| formula | space group | system | functional | remark | surface energy σ [J/m²] | experimental value |
|---|---|---|---|---|---|---|
| Ni2GeSi | P21/m | (010) surface, 6.8 Å film | PBEsol | doubtful: it includes the strain energy of another functional's geometry | 2.01 | - |
| ZnCdTe2 | I-42d | (110) surface, 8.9 Å film | MACE-MPA-0 (machine-learned potential) | - | 0.18 | - |
| NiCu2 | Fm-3m | (111) surface plane, film thickness 19.0 Å | SevenNet-l3i5 (machine-learned potential) | - | 1.07 | - |
| WAl12 | Im-3 | (001) surface plane, film thickness 3.8 Å | PBEsol | - | 1.38 | - |
| HfZrC2 | R-3m | (10-10) surface plane, film thickness 4.7 Å | PET-OMat-S (machine-learned potential) | - | 3.60 | - |
| rutile CrO2 | P42/mnm | (100) surface, 6.6 Å film | PBEsol | - | 1.17 | - |
| Au3Cu | P4/mmm | (110) surface plane, film thickness 4.1 Å | rev-vdW-DF2 | doubtful: it includes the strain energy of another functional's geometry | 1.33 | - |
| B6As | R-3m | (0001) surface, 7.9 Å film | PET-OMat-S+D3(BJ) (machine-learned potential) | - | 3.33 | - |
| TaRuN | P4/nmm | (100) surface plane, film thickness 7.6 Å | PET-MAD-S 1.6 (machine-learned potential) | - | 3.04 | - |
| Ga2AlP2As | P3m1 | (11-20) surface, 7.9 Å film | PBE+D3(BJ) | doubtful: it includes the strain energy of another functional's geometry | 0.98 | - |
| bcc elemental iron | Im-3m | (111) surface plane, film thickness 4.0 Å | AM05 | doubtful: it includes the strain energy of another functional's geometry | 3.39 | Fe (δ, Im-3m): mean surface energy = 1.91 J/m² (at melting point, in argon, zero creep) |
| Mg5Zn2O7 | C2/m | (001) surface plane, film thickness 13.2 Å | r2SCAN | - | 1.60 | - |
| strontium (Sr) | Im-3m | (110) surface plane, film thickness 6.6 Å | PBEsol | - | 0.39 | - |
| NaCl-type lithium hydride | - | (110) surface plane, film thickness 14.1 Å | PBE | - | 0.81 | - |
| Rb2ClBr | P4/mmm | (110) surface plane, film thickness 14.5 Å | r2SCAN | doubtful: it includes the strain energy of another functional's geometry | 0.20 | - |
| InGaN2 | R-3m | (010) surface plane, film thickness 9.5 Å | LDA | doubtful: it includes the strain energy of another functional's geometry | 1.62 | - |
| CoPdNi | P3m1 | (11-20) surface plane, film thickness 6.6 Å | MACE-MPA-0 (machine-learned potential) | - | 1.80 | - |
| MgCdZn2O4 | Amm2 | (010) surface, 3.9 Å film | r²SCAN+rVV10 | doubtful: it includes the strain energy of another functional's geometry | 2.96 | - |
| MoIr | P-6m2 | (11-20) surface plane, film thickness 8.3 Å | PW91 | doubtful: it includes the strain energy of another functional's geometry | 3.17 | - |
| CoAl3 | Pm-3m | (111) surface, 13.0 Å film | PBEsol | - | 0.96 | - |
| SrZn2N2 | P-3m1 | (11-20) surface plane, film thickness 3.6 Å | LDA | doubtful: it includes the strain energy of another functional's geometry | 1.19 | - |
| Cu3Au-type Sc3In | - | (111) surface plane, film thickness 10.3 Å | PBEsol | - | 1.29 | - |
| titanium orthosilicate (TiSiO4) | C2/m | (100) surface plane, film thickness 8.9 Å | PBE | doubtful: it includes the strain energy of another functional's geometry | 0.81 | - |
| LaNi2Ge2 | I4/mmm | (100) surface plane, film thickness 8.3 Å | PBE | doubtful: it includes the strain energy of another functional's geometry | 1.18 | - |
| YLuO3 | P3m1 | (11-20) surface plane, film thickness 7.3 Å | PBE | - | 1.36 | - |
| 2H-metallic silver | - | (0001) surface plane, film thickness 7.3 Å | PBE | - | 0.78 | Ag (Fm-3m): mean surface energy = 1.14 J/m² |
| LiSiNO | Pca21 | (100) surface, 13.1 Å film | CHGNet 0.3.0 (machine-learned potential) | - | 1.20 | - |
| HgSn3 | P6_3/mmc | (0001) surface plane, film thickness 5.5 Å | PBEsol | - | 0.37 | - |
| CuBi | P6_3/mmc | (10-10) surface plane, film thickness 3.8 Å | PBE+D3(BJ) | doubtful: it includes the strain energy of another functional's geometry | 0.83 | - |
| Pt3Au2Cu | C2/m | (100) surface plane, film thickness 12.7 Å | EAM (force field) | - | 1.88 | - |
| PdCo2Si6 | P-3m1 | (10-11) surface plane, film thickness 6.2 Å | PBE | doubtful: it includes the strain energy of another functional's geometry | 1.09 | - |
| Mg3ZnO4 | I4/mmm | (100) surface plane, film thickness 10.7 Å | PBE | - | 0.81 | - |